r2SCAN+rVV10 gives the orthorhombic AlGaN2(100)/fcc Cu(110) interface (remark: this method missed its lab check) an out-of-plane high-frequency dielectric constant of the film of 4.77.

r2SCAN+rVV10 predicts that Mo0.25W0.75Te2 on HfSe2 (remark: unreliable, as it has next to no gap) has an interlayer adhesion energy of 15.58 meV/Å², a separation between the two sheets of 3.668 Å and an interface dipole potential step of -0.135 eV.

r2SCAN+rVV10 with HSE06 band edges predicts that trigonal Ge2Sb2Te5(0001) on top of cubic BaF2(111) has a valence-band edge of Ge2Sb2Te5 above that of BaF2 of 4.23 eV and a conduction-band edge of Ge2Sb2Te5 above that of BaF2 of -4.27 eV.

r2SCAN+rVV10 with HSE06 band edges predicts that orthorhombic AgCu2PS4(110) contacted by tetragonal Mo3B2(100) (remark: this method failed a lab check: a barrier's change between two metals on one substrate) has a barrier height Φ_Bn of 1.90 eV and a barrier height Φ_Bp of 0.60 eV.

r2SCAN+rVV10 predicts that the rhombohedral Sr3P2O8(01-12)/cubic Lu2O3(110) interface has an interfacial work of separation of 1.61 J/m², a shortest interatomic distance across the interface of 2.12 Å and an interfacial dipole energy of -0.14 eV.

HSE06+SOC gives Zn0.5625Cd0.4375Se/CdS on Zn0.5625Cd0.4375Se(001) a conduction-band edge of CdS above that of Zn0.5625Cd0.4375Se of -0.257 eV, a valence-band edge of Zn0.5625Cd0.4375Se above that of CdS of 0.566 eV, a computed energy gap of Zn0.5625Cd0.4375Se of 1.802 eV and a computed energy gap of CdS of 2.111 eV.

r2SCAN+rVV10 predicts that the rhombohedral CaPtF6(01-12)/tetragonal InGaSb2(100) [zincblende (110)] interface has an interfacial work of separation of 0.55 J/m², a shortest interatomic distance across the interface of 2.00 Å and an interfacial dipole energy of 0.62 eV.

r2SCAN predicts that a-SiO2/largely crystalline HfO2 with a layer of (Po,Lu)O_x, Po:Lu = 75:25 (remark: a learned potential made the glass) has a thickness increase of 2.983 Å and an energy per cation relative to the crystalline oxide of -0.031 eV.

a dielectric-dependent hybrid+SOC gives La0.5Bi0.5InO3/KTaO3 on KTaO3(001) (remark: this method failed a lab check: barrier for electrons) a conduction-band edge of KTaO3 above that of La0.5Bi0.5InO3 of -1.083 eV.

r2SCAN with HSE06 band edges predicts that the ZnO(0001)–LaIr2 interface (remark: this method failed its lab check) has a barrier height Φ_Bn of -0.08 eV and a barrier height Φ_Bp of 2.58 eV.

r2SCAN+rVV10 with HSE06 band edges gives monoclinic YTaO4(001) on top of tetragonal CuBSe2(101) a valence-band edge of YTaO4 above that of CuBSe2 of -3.91 eV and a conduction-band edge of YTaO4 above that of CuBSe2 of -0.62 eV.

r2SCAN+rVV10 with HSE06 band edges gives the quartz-type SiO2(0001)/Sb(0001) interface a barrier height Φ_Bn of 2.27 eV.

a dielectric-dependent hybrid+SOC predicts that LaGaO3/K0.5Ag0.5TaO3 on SrTiO3(001) has a valence-band edge of LaGaO3 above that of K0.5Ag0.5TaO3 of -0.362 eV, a computed energy gap of LaGaO3 of 5.777 eV and a computed energy gap of K0.5Ag0.5TaO3 of 3.496 eV.

r2SCAN+rVV10 with HSE06 band edges predicts that monoclinic Ag2SiS3(10-1) on top of trigonal SnS2(0001) has a valence-band edge of Ag2SiS3 above that of SnS2 of 1.25 eV and a conduction-band edge of Ag2SiS3 above that of SnS2 of 1.47 eV.

r2SCAN+rVV10 predicts that the tetragonal ZrSiS(001)/cubic PbS(110) interface has a shortest interatomic distance across the interface of 3.17 Å and an interfacial dipole energy of 0.31 eV.

r2SCAN+rVV10 gives the orthorhombic MoO3(100)/cubic Ho2O3(100) interface an interfacial work of separation of 1.19 J/m², a shortest interatomic distance across the interface of 1.78 Å and an interfacial dipole energy of 1.88 eV.

r2SCAN+rVV10 gives the orthorhombic Ti9Se2(010)/layered LiNbO2(0001) interface a shortest interatomic distance across the interface of 2.62 Å and an interfacial dipole energy of 2.49 eV.

HSE06+SOC gives the InAs/AlGaSb (Al content 18.75%) interface, coherently strained to (001)-oriented GaSb a conduction-band edge of Al0.1875Ga0.8125Sb above that of InAs of 1.024 eV, a valence-band edge of InAs above that of Al0.1875Ga0.8125Sb of -0.487 eV, a computed energy gap of InAs of 0.263 eV and a computed energy gap of Al0.1875Ga0.8125Sb of 0.800 eV.

r2SCAN+rVV10 predicts that the cubic InP(110)/tetragonal CdGeAs2(110) interface has an interfacial work of separation of 1.50 J/m², a shortest interatomic distance across the interface of 2.36 Å and a dipole at the interface of 0.00 eV.

r2SCAN predicts that phosphorus replacing silicon at the interface of C54 TiSi2(311) on Si(111) (1.3×10¹⁴ cm⁻²) (remark: the contact is strongly strained; the reference site may not be converged; an idealized interface; this method failed its lab check) has a solute segregation energy ΔE_seg referenced to a bulk-like site in Si of -0.97 eV, a segregation energy referenced to the C54-TiSi2 interior (negative favours the interface) of -0.24 eV and a partition energy between C54-TiSi2 and Si (E in C54-TiSi2 minus E in Si) of -0.73 eV.

r2SCAN with HSE06 band edges predicts that a crystalline TaC/a-HfO2 stack, interfacial oxygen 4.5 nm⁻² (remark: a learned potential made the glass; doubtful) has a barrier height Φ_Bp of 2.528 eV.

r2SCAN+rVV10 gives Pm-3m Ba3SnO(110) on C2/c Pd5B2(100) an interfacial work of separation of 1.69 J/m², a shortest interatomic distance across the interface of 2.85 Å and a contact potential difference (CPD) of -2.66 eV.

r2SCAN predicts that YPd3 on GaAs(001) has a specific interface energy γ_i of 0.24 J/m².

r2SCAN+rVV10 predicts that the MgO(110)/Al(001) interface has a separation between the metal and substrate slabs of 2.11 Å.

r2SCAN+rVV10 predicts that Pnma NiGe(101) on I4/m Ti4O5(101) has an interfacial work of separation of 3.37 J/m², a shortest interatomic distance across the interface of 2.45 Å and a contact potential difference (CPD) of 1.51 eV.

HSE06 predicts that tetragonal CuInS2(110) on top of cubic AlAs(110) has a valence-band edge of CuInS2 above that of AlAs of -0.13 eV.

r2SCAN with HSE06 band edges predicts that a La3Ru/a-ZrO2 stack (remark: a learned potential made the glass; doubtful) has a barrier height Φ_Bp of 4.322 eV.

r2SCAN+rVV10 with HSE06 band edges gives cubic SiC2N4(110) on top of cubic ErAuSn(110) (remark: 4f levels left out) a valence-band edge of SiC2N4 above that of ErAuSn of -2.99 eV and a conduction-band edge of SiC2N4 above that of ErAuSn of 2.54 eV.

a dielectric-dependent hybrid+SOC gives the KTaO3/Sr0.5Pb0.5Zr0.5Sn0.5O3 interface, coherently strained to (001)-oriented KTaO3 (remark: this method failed a lab check: barrier for electrons) a conduction-band edge of Sr0.5Pb0.5Zr0.5Sn0.5O3 above that of KTaO3 of 1.125 eV.

r2SCAN+rVV10 with HSE06 band edges gives cubic ZnS(110) on top of rhombohedral Ga2O3(01-12) a valence-band edge of ZnS above that of Ga2O3 of 1.97 eV and a conduction-band edge of ZnS above that of Ga2O3 of 0.74 eV.

dielectric-dependent PBE0 predicts that the a-Y2O3/GaSb interface (remark: a learned potential made the glass; this method failed its lab check) has a computed insulator band gap of 5.463 eV.

HSE06 gives Se-doped WSi2(110)/Si(111) interface (Se on Si site) (1.95×10¹⁴ cm⁻²) (remark: the contact is strongly strained; a lone dopant may differ; an idealized interface; the same calculation in r2SCAN failed its lab check) an energy with respect to the main interfacial site when replacing Si in the silicon interior of 1.98 eV, an E_rel (substitutional, Si atomic layer 3, main interface site = 0) of 1.37 eV, an energy at the substitutional site in the second Si atomic layer relative to the main interface site of 0.00 eV and a ΔE (substituting for Si in bulk WSi2, relative to the main interface site) of 3.31 eV.